First-principles data

We ran r2SCAN+D3(BJ)-ATM on In4C3 in R-3m and found that its formation energy is 0.84 eV atom⁻¹. When TiIrAgCu in F-43m is calculated with HSE06, the atomic volume is 14.6 Å3/atom. When CsKMg2SbAs in Imm2 is calculated with mBEEF, the average electron effective mass is 0.20 m0. We ran AM05 on LuAsTe in P4/nmm and found that its density of states within about 0.2 eV of the Fermi energy is 0.356 states/eV per atom. We ran r²SCAN on V4GaSiC2 in P-6m2 and found that its calculated bandgap is 0.00 eV. We ran HSE06 on Ga2GeSe in I-42d and found that its lattice parameter a is 5.750 Å, its lattice parameter c is 11.63 Å, its mass density is 5.029 g/cm^3, its mean nearest-neighbour distance is 2.467 Å, its minimum distance from Se to its nearest neighbors is 2.569 Å and its longest Se–neighbour distance in the first coordination sphere is 2.569 Å. We ran optB86b-vdW+U on GdSbO4 in P2/c (remark: doubtful) and found that its hole effective mass (harmonic mean over directions) is 2.874 m0. We ran PBEsol on ZrBiSe in Immm and found that its density of states within about 0.2 eV of the Fermi energy is 0.223 states/eV per atom, its Voigt–Reuss–Hill shear modulus is 21.45 GPa, its aggregate Young's modulus Y (VRH) is 58.86 GPa, its Poisson's ratio ν_H in the Hill approximation is 0.372, its longitudinal sound speed in the polycrystalline material is 3.470 km s⁻¹ and its v_t (polycrystal) is 1.567 km s⁻¹.